Calculated properties

Crystal; Symmetry; System; Method; Remark; Result
MoS₂; P-6m2, #187; mobile holes (h⁺); HSE06 + SOC; -; "Seebeck coefficient (1e+18 cm⁻³ doping, 600 K) 580 uV/K; Seebeck coefficient (1e+19 cm⁻³ doping, 600 K) 383 uV/K; Seebeck coefficient (1e+20 cm⁻³ doping, 600 K) 196 uV/K; Seebeck coefficient (1e+21 cm⁻³ doping, 600 K) 84 uV/K"
GeInSe; R-3m, #166; mobile holes (h⁺); r2SCAN + SOC; The undoped crystal's own electrons and holes change the coefficient by 10 μV/K or more up to 10¹⁸ per cm³ at 600 K and up to 10¹⁹ at 900 K, and the second set's often at heavier doping and lower temperature too. Those values hang on the gap, and on giving electrons and holes the same relaxation time. r2SCAN usually makes a gap too narrow. HSE06 gives these bands a gap of 0.72 eV; "Seebeck coefficient (1e+18 cm⁻³ doping, 600 K) 438 uV/K; Seebeck coefficient (1e+19 cm⁻³ doping, 600 K) 283 uV/K; Seebeck coefficient (1e+20 cm⁻³ doping, 600 K) 118 uV/K"
Ag₂F₆MgSr; P2₁/c, #14; electrons in the conduction band; r2SCAN + SOC; -; "Seebeck coefficient (1e+18 cm⁻³ doping, 600 K) -499 uV/K; Seebeck coefficient (1e+19 cm⁻³ doping, 600 K) -303 uV/K; Seebeck coefficient (1e+20 cm⁻³ doping, 600 K) -128 uV/K"
ordered Zr₀.₇₅Ti₀.₂₅O₂; I-42m, #121; mobile holes (h⁺); r2SCAN + SOC; -; "Seebeck coefficient (1e+18 cm⁻³ doping, 600 K) 813 uV/K; Seebeck coefficient (1e+19 cm⁻³ doping, 600 K) 615 uV/K; Seebeck coefficient (1e+20 cm⁻³ doping, 600 K) 418 uV/K; Seebeck coefficient (1e+21 cm⁻³ doping, 600 K) 227 uV/K"
D024 Pt₃Ti; -; electrons in the conduction band; r2SCAN + SOC; The undoped crystal's own electrons and holes change the coefficient by 10 μV/K or more up to 10²¹ per cm³ at 300 K, up to 10²¹ at 600 K and up to 10²¹ at 900 K, and the second set's often at heavier doping and lower temperature too. Those values, of which some even have their sign reversed, hang on the overlap, and on giving electrons and holes the same relaxation time. HSE06 gives these bands no gap; "Seebeck coefficient (1e+18 cm⁻³ doping, 600 K) 23 uV/K; Seebeck coefficient (1e+19 cm⁻³ doping, 600 K) 23 uV/K; Seebeck coefficient (1e+20 cm⁻³ doping, 600 K) 18 uV/K; Seebeck coefficient (1e+21 cm⁻³ doping, 600 K) -24 uV/K"
Al₂CS; I-42d, #122; electrons in the conduction band; HSE06 + SOC; -; "Seebeck coefficient (1e+18 cm⁻³ doping, 600 K) -448 uV/K; Seebeck coefficient (1e+19 cm⁻³ doping, 600 K) -256 uV/K; Seebeck coefficient (1e+20 cm⁻³ doping, 600 K) -112 uV/K"
BiCuO₂; C2/m, #12; electrons in the conduction band; HSE06 + SOC; -; "Seebeck coefficient (1e+18 cm⁻³ doping, 600 K) -482 uV/K; Seebeck coefficient (1e+19 cm⁻³ doping, 600 K) -286 uV/K; Seebeck coefficient (1e+20 cm⁻³ doping, 600 K) -116 uV/K"
Rb₂S₃; Cmc2₁, #36; mobile holes (h⁺); r2SCAN + SOC; -; "Seebeck coefficient (1e+18 cm⁻³ doping, 600 K) 753 uV/K; Seebeck coefficient (1e+19 cm⁻³ doping, 600 K) 554 uV/K; Seebeck coefficient (1e+20 cm⁻³ doping, 600 K) 356 uV/K; Seebeck coefficient (1e+21 cm⁻³ doping, 600 K) 157 uV/K"